DFT results

Compound & Functional & d$_{min}$(C–Mo), adsorbate C to surface Mo [Å] & d$_{min}$(H–Mo), adsorbate H to surface Mo [Å] & Longest carbon-hydrogen bond length in the adsorbate [Å] & d$_{max}$(C-C) within the adsorbate [Å] \\
\hline
CH$_2$CHCCH adsorbed on the Mo(110) surface & rev-vdW-DF2 & 2.17 & 2.07 & 1.15 & 1.48 \\